Calculated properties

Formula, Space group, Theory, Result
trigonal Ca3TeS2, "P-3m1, no. 164", r2SCAN+rVV10, nearest-neighbour Ca–S distance 2.88 Å; nearest-neighbour Ca–Te distance 3.09 Å
orthorhombic CsNpTaO6, "Imma, no. 74", r2SCAN+U, nearest-neighbour Ta–O distance 1.95 Å; nearest-neighbour Np–O distance 2.04 Å; nearest-neighbour Cs–O distance 3.32 Å
monoclinic CaMg14Ti, "Pm, no. 6", r2SCAN, smallest magnesium–magnesium separation d_min 3.05 Å; nearest-neighbour Mg–Ti distance 3.07 Å; nearest-neighbour Ca–Ti distance 3.13 Å
Cu5FeO8, F-43m, r2SCAN+U, nearest-neighbour Fe–O distance 1.89 Å; nearest-neighbour Cu–O distance 1.93 Å
tetragonal CaIrZnGe2, "I-4m2, no. 119", r2SCAN, nearest-neighbour Ir–Ge distance 2.50 Å; nearest-neighbour Zn–Ge distance 2.50 Å; nearest-neighbour Ca–Ge distance 3.17 Å
tetragonal Y5In3, "I4/mcm, no. 140", r2SCAN, smallest indium–indium separation d_min 3.08 Å; smallest yttrium–yttrium separation d_min 3.08 Å; nearest-neighbour Y–In distance 3.16 Å
hexagonal ZrFe6Ge6, "P6/mmm, no. 191", r2SCAN, nearest-neighbour Fe–Ge distance 2.50 Å; smallest germanium–germanium separation d_min 2.61 Å; nearest-neighbour Zr–Ge distance 2.75 Å
Ti4SbN2S, P-6m2, r2SCAN, nearest-neighbour Ti–N distance 2.12 Å; nearest-neighbour Ti–S distance 2.52 Å; nearest-neighbour Ti–Sb distance 2.85 Å